Calculated properties

Calculations on In8N2As4BiSb (space group Cm) with PET-OMAD-S (machine-learned potential) yield a highest zone-center phonon frequency of the computed cell of 478.0 cm-1 and a formation energy referenced to the P3m1 phases of In4NAs2Sb and In4NAs2Bi of 1.685 meV/atom.
With r²SCAN, we obtain for SnB2TiO6 (space group R-3) an a of 4.898 angstrom and a unit-cell edge length c of 16.07 angstrom.
Calculations on Ra2ZrO4 (space group I4/mmm) with r²SCAN yield a formation energy from the elements of -3.27 eV per atom.
Calculations on neutral V_Zr (site 3 of 4) in ordered Hf0.375Zr0.5Ti0.125N (space group Cm) (48-atom supercell) with r²SCAN+SOC yield an electronic density of states near the Fermi level (within about 0.4 eV) of 0.299 states/eV per atom.
With HSE06, we obtain for Pb_Ca in CaYSe2 (space group P4/mmm) (on 1 of 8 sublattice sites) a substitutional energy of 3.82 eV.
With TM, we obtain for neutral Pb_i in PbPoMnO6 (space group P312) (27-atom supercell) a net spin magnetization integrated over the cell of 6.999 Bohr magnetons and a largest on-site spin moment of 2.525 Bohr magnetons.
With GAM, we obtain for the (110) Sc3VRu4 surface (space group P4/mmm) (film 10.9 angstroms in thickness) a WF of 3.90 eV.
With r²SCAN, we obtain for neutral V_Ni in NiCdF6 (space group R-3) (32-atom supercell) a mean outward NN displacement Δr around the defect of -0.049 angstrom and a largest displacement of a host atom of 0.918 angstrom.
Calculations on HgZnSe2 (space group Pmn21) with PET-MAD-S 1.6 (machine-learned potential) yield a formation energy from the elements of -0.55 eV per atom.
With r²SCAN, we obtain for neutral Ca_Pt in CaNiPt3O8 (space group R-3m) (vs. pure elements, 26 atoms/cell) a defect formation energy of -3.20 eV.
With LDA, we obtain for the (001) surface of SnGe (space group Pmma) (12.3 Å film, hydrogen-capped) a surface energy referenced to the bulk and molecular H2 of 0.520 J m⁻².
Calculations on Ni substituting for Ga in β-GaSe (space group P63/mmc) (1 in 16) with HSE06+D3(BJ) (remark: doubtful: it includes the strain energy of another functional's geometry) yield a substitutional energy of 1.98 eV.